DFT results

Crystal & Symmetry & Method & Result \\
\hline
Ag$_3$MnSc$_3$S$_8$ & R$\bar{3}$m, no. 166 & r2SCAN & 11 component of the elastic stiffness tensor in Voigt notation 127 GPa; 12 component of the elastic stiffness tensor in Voigt notation 43.6 GPa; 13 component of the elastic stiffness tensor in Voigt notation 48.4 GPa; 33 component of the elastic stiffness tensor in Voigt notation 90.9 GPa; 44 component of the elastic stiffness tensor in Voigt notation 2.9 GPa; 14 component of the elastic stiffness tensor in Voigt notation -1.9 GPa \\
C$_6$H$_{11}$N$_7$O$_4$ & P$\bar{1}$, no. 2 & r2SCAN+rVV10 & 11 component of the elastic stiffness tensor in Voigt notation 25.4 GPa; 12 component of the elastic stiffness tensor in Voigt notation 8.3 GPa; 13 component of the elastic stiffness tensor in Voigt notation 14.6 GPa; 22 component of the elastic stiffness tensor in Voigt notation 80.6 GPa; 23 component of the elastic stiffness tensor in Voigt notation 24.3 GPa; 33 component of the elastic stiffness tensor in Voigt notation 90.4 GPa \\
Ni4IrPd3 & I4/mmm & r2SCAN & 11 component of the elastic stiffness tensor in Voigt notation 293 GPa; 12 component of the elastic stiffness tensor in Voigt notation 146 GPa; 13 component of the elastic stiffness tensor in Voigt notation 181 GPa; 33 component of the elastic stiffness tensor in Voigt notation 256 GPa; 44 component of the elastic stiffness tensor in Voigt notation 128 GPa; 66 component of the elastic stiffness tensor in Voigt notation 83.6 GPa \\
YSiO & R$\bar{3}$m, no. 166 & r2SCAN & 11 component of the elastic stiffness tensor in Voigt notation 216 GPa; 12 component of the elastic stiffness tensor in Voigt notation 83.1 GPa; 13 component of the elastic stiffness tensor in Voigt notation 57.0 GPa; 33 component of the elastic stiffness tensor in Voigt notation 197 GPa; 44 component of the elastic stiffness tensor in Voigt notation 73.0 GPa; 14 component of the elastic stiffness tensor in Voigt notation 10.2 GPa \\